DFT results

Calculations on tetragonal Au$_{2}$Y$_{5}$Sb in I4/mcm, No. 140 with BEEF-vdW yield a density of states within about 0.4 eV of the Fermi level of 0.960 states/eV per atom.

Calculations on tetragonal In$_{2}$AgAsS$_{2}$ in I$\bar{4}$m2, No. 119 with DFT (PBEsol) yield a computed gap between filled and empty levels of 0.000 eV.

Calculations on tetragonal MnTl$_{2}$SiSe$_{4}$ in I$\bar{4}$2m, No. 121 with PBEsol+SOC (remark: not the ground state) yield a largest spin moment on one atom of 4.248 μB and a largest orbital moment on one atom, in size of 0.012 μB.

Calculations on the (001) face of orthorhombic EuI$_{2}$ (europium diiodide) in Pnma, No. 62 (8.2 Å slab) with DFT (PBEsol) yield an ionization potential of 3.61 eV.

With r2SCAN meta-GGA, we obtain for a Mn$_\text{Ni}$ center in cubic Al$_{2}$NiW in Fm$\bar{3}$m, No. 225 (with 25% manganese) (remark: doubtful) a net spin moment of the cell of 5.874 μB.

With WC, we obtain for a Bi$_\text{Ru}$ center in pyrite-type ruthenium oxide (1 in every 8 substituted) a density of states within about 0.4 eV of the Fermi level of 0.587 states/eV per atom.

With TM, we obtain for L21 AlMn$_{2}$Ti (remark: doubtful) a density of states within about 0.4 eV of the Fermi level of 0.605 states/eV per atom, a spin polarisation near the Fermi level of -81.32 % and a largest spin moment on one atom of 1.809 μB.

Calculations on the (11$\bar{2}$0) face of hexagonal Ga$_{2}$Pt$_{4}$HfY in P$\bar{6}$m2, No. 187 (8.6 Å slab) with r2SCAN meta-GGA yield a density of states within about 0.2 eV of the Fermi level of 0.564 states/eV per atom.

With r2SCAN meta-GGA, we obtain for the (110) face of tetragonal NiK$_{2}$O$_{2}$ in I4/mmm, No. 139 (8.3 Å slab) an ionization potential of 4.34 eV.

Calculations on monoclinic PtHfSe$_{3}$Te in Cm, No. 8 with r2SCAN meta-GGA yield a density of states within about 0.4 eV of the Fermi level of 0.173 states/eV per atom.

Calculations on a neutral In-on-La antisite in LaYInGa in P4mm (32-atom cell, from the pure elements) with DFT-LDA (remark: doubtful: it includes the strain energy of another functional's geometry) yield a formation energy of 0.68 eV.

Calculations on a thin (001)-oriented layer of ZrMgSb (thickness: approx. 7 Å, indexing: ordered cell, substitution: Lu for outermost Mg) with HSE06 hybrid DFT yield a density of states within about 0.2 eV of the Fermi level of 0.629 states/eV per atom.